Simulation summary

DD-RSH-CAM gives NaRbK2OI2 (I4mm) a calculated bandgap energy of 4.36 eV. MACE-MPA-0 (machine-learned potential) gives Na2CaSnBr6 (R3) a volume of 33.0 Å^3/atom. r²SCAN predicts that GeSiC2 (R3m) (+0.5% uniaxial strain along [0001]) (remark: without LO-TO splitting) has a top zone-centre optical mode of 893 cm^-1. r²SCAN gives CaZnOS (P6_3mc) (+1.5% uniaxial strain along [11-20], other dimensions held) an average nearest-neighbor distance ⟨dNN⟩ of 2.111 Å, a minimum first-shell coordination distance d_min of O of 1.901 Å and a longest O bond length in the first coordination shell of 1.901 Å. PET-OMat-S (machine-learned potential) gives CdHg3ZnS5 (R3m) (at 2 GPa) a volume of 24.5 Å^3/atom. SevenNet-l3i5 (machine-learned potential) predicts that FeAu3 (I4/mmm) has a volume of 16.5 Å^3/atom. rev-vdW-DF2 predicts that Zr2Ti3Ir (R-3m) (remark: doubtful: it includes the strain energy of another functional's geometry) has a ΔHf of -0.46 eV per atom. HSE gives PdCu4Sb (F-43m) (+2.25% shear strain between [001] and [110]) (remark: without LO-TO splitting) a top zone-centre optical mode of 312 cm^-1.